DFT results

crystal, symmetry, case, theory, result, expt.
vacancy-ordered double perovskite Rb2WCl6, Fm-3m, -, r²SCAN, Poisson's ratio (Hill average) 0.283; longitudinal speed of sound in a polycrystal 2.612 km/s; transverse speed of sound in a polycrystal 1.436 km/s; elastic Debye temperature 157.7 K, -
C15 ThRu2, -, -, PBEsol, Poisson's ratio (Hill average) 0.463; longitudinal speed of sound in a polycrystal 3.984 km/s; transverse speed of sound in a polycrystal 1.047 km/s; elastic Debye temperature 135.6 K, -
zinc-blende SiGe, F-43m, -, PBE, Poisson's ratio (Hill average) 0.197; Vickers hardness (empirical estimate) 8.487 GPa; longitudinal speed of sound in a polycrystal 6.249 km/s; transverse speed of sound in a polycrystal 3.838 km/s; elastic Debye temperature 450.6 K, -
PbSiO3, #221, with the lattice vectors of PbGeO3, LDA, Poisson's ratio (Hill average) 0.235, -
AuCu3-type ThSn3, Pm-3m, -, PBEsol, Poisson's ratio (Hill average) 0.298; longitudinal speed of sound in a polycrystal 3.672 km/s; transverse speed of sound in a polycrystal 1.970 km/s; elastic Debye temperature 221.8 K, -
Ca2Ge, Fm-3m, -, LDA, Poisson's ratio (Hill average) 0.234; longitudinal speed of sound in a polycrystal 5.089 km/s; transverse speed of sound in a polycrystal 3.001 km/s; elastic Debye temperature 320.2 K, -
LiAgTe, F-43m, -, PBE+D3(BJ), Poisson's ratio (Hill average) 0.367; longitudinal speed of sound in a polycrystal 3.284 km/s; transverse speed of sound in a polycrystal 1.505 km/s; elastic Debye temperature 177.6 K, -
diamond cubic Si, Fd-3m, -, PBE, Poisson's ratio (Hill average) 0.209; Vickers hardness (empirical estimate) 9.618 GPa; longitudinal speed of sound in a polycrystal 8.691 km/s; transverse speed of sound in a polycrystal 5.271 km/s; elastic Debye temperature 635.3 K, "Poisson's ratio 0.22 (polycrystal, polysilicon), Knoop hardness 1150 kgf/mm² (cubic, 298 K), longitudinal speed of sound 8.4 km/s (298 K), transverse speed of sound 5.5 km/s, Debye temperature 640 K"
B2 AlRh, -, with the lattice vectors of MnRh, PBE, Poisson's ratio (Hill average) 0.294; longitudinal speed of sound in a polycrystal 5.986 km/s; transverse speed of sound in a polycrystal 3.233 km/s; elastic Debye temperature 446.2 K, -
Na2NiF6, Fm-3m, -, PBEsol, Poisson's ratio (Hill average) 0.289; longitudinal speed of sound in a polycrystal 4.116 km/s; transverse speed of sound in a polycrystal 2.241 km/s; elastic Debye temperature 327.3 K, -
LuIn3, #221, -, PBE, Poisson's ratio (Hill average) 0.307; longitudinal speed of sound in a polycrystal 3.148 km/s; transverse speed of sound in a polycrystal 1.661 km/s; elastic Debye temperature 190.1 K, "Debye temperature 151 K (AuCu3 type, single crystal, Bloch-Grüneisen fit to resistivity)"
RbHgCl3, Pm-3m, -, PBE, Poisson's ratio (Hill average) 0.352; longitudinal speed of sound in a polycrystal 3.126 km/s; transverse speed of sound in a polycrystal 1.495 km/s; elastic Debye temperature 159.6 K, -
PbCNi3, Pm-3m, -, PBE, Poisson's ratio (Hill average) 0.387; longitudinal speed of sound in a polycrystal 4.484 km/s; transverse speed of sound in a polycrystal 1.925 km/s; elastic Debye temperature 280.1 K, -
ZrRu3C, #221, -, PBE, Poisson's ratio (Hill average) 0.245; longitudinal speed of sound in a polycrystal 6.934 km/s; transverse speed of sound in a polycrystal 4.027 km/s; elastic Debye temperature 556.4 K, -
LiBa2ReO6, #225, with the lattice vectors of LiSr2ReO6, r²SCAN, Poisson's ratio (Hill average) 0.301; longitudinal speed of sound in a polycrystal 5.650 km/s; transverse speed of sound in a polycrystal 3.016 km/s; elastic Debye temperature 437.1 K, -
CsAlO2, Fd-3m, -, WC, Poisson's ratio (Hill average) 0.297; longitudinal speed of sound in a polycrystal 5.799 km/s; transverse speed of sound in a polycrystal 3.118 km/s; elastic Debye temperature 405.0 K, -